Calculated properties

Compound & Space group & System & Method & Remark & ΔH$_{f}$ [eV/atom] \\
\hline
Hf$_{2}$Zr$_{2}$C & P4/mmm, tetragonal & 1/1 superlattice & vdW-DF-cx & doubtful: it includes the strain energy of another functional's geometry & -0.3 \\
BaCaAu$_{6}$Ga$_{2}$ & P4mm, tetragonal & 1/1 superlattice & MACE-MPA-0 (machine-learned potential) & - & -0.5 \\
Zr$_{4}$NiCo & I422, tetragonal & - & DFT-r2SCAN & - & -0.2 \\
Co$_{2}$V$_{2}$Se$_{3}$S$_{3}$ & Pm, monoclinic & 1/1 superlattice & LAK & doubtful: it includes the strain energy of another functional's geometry & -0.6 \\
CuNiAlB$_{2}$ & Cmmm, orthorhombic & 1/1 superlattice & PET-OMat-S (machine-learned potential) & - & 0.0 \\
AlSbGa$_{2}$Se$_{4}$Te$_{2}$ & R3m, rhombohedral & 1/1 superlattice & DFT-r2SCAN & doubtful: it includes the strain energy of another functional's geometry & -0.5 \\
CoRuNiAl & P4/nmm, tetragonal & 1/1 superlattice & DFT (LDA) & doubtful: it includes the strain energy of another functional's geometry & -0.2 \\
Zn$_{2}$SSe & I$\bar{4}$2d, tetragonal & - & PET-OMat-S (machine-learned potential) & - & -0.8 \\
Hg3ZnSeSTe2 & P3m1 & 1 + 1 superlattice & SCAN & - & -0.2 \\
Ir$_{2}$SnGe & Pmma, orthorhombic & 1/1 superlattice & SOGGA & doubtful: it includes the strain energy of another functional's geometry & -0.2 \\
NiAs-type IrSn & P63/mmc & - & PET-MAD-S 1.6 (machine-learned potential) & - & -0.2 \\
Pd$_{4}$AgAuSn$_{2}$ & P4/mmm, tetragonal & 1/1 superlattice & DFT-PBEsol & - & -0.4 \\